Calculated properties

With r2SCAN meta-GGA, we obtain for MgHfAs2 (R-3m, rhombohedral) a cell length a of 3.847 Å, a cell length c of 19.22 Å, a density ρ of 7.132 g/cm3, an average nearest-neighbor distance of 2.727 Å and a shortest interatomic distance of 2.717 Å. With r2SCAN meta-GGA, we obtain for V_{O}^0 in antiperovskite Rb3AuO (Pm-3m, cubic) (relative to the pure elements, supercell of 40 atoms) (remark: doubtful) an E_f of 2.78 eV. Calculations on Ta_{Nb} in YNb2Al4 (I4/mmm, tetragonal) (site fraction 1/8) with r2SCAN meta-GGA yield a cell length a of 6.887 Å, a cell length c of 5.463 Å, an average of the 10 shortest interatomic distances from the doping site of 2.818 Å and a volumetric strain based on volume per atom of -0.120 %. With MS1, we obtain for V_{Cl}^0 (next to 3 Cd) in a sheet of MgCd2Cl6 (relative to the pure elements, supercell of 27 atoms) (remark: doubtful: it includes the strain energy of another functional's geometry) an E_f of 3.27 eV.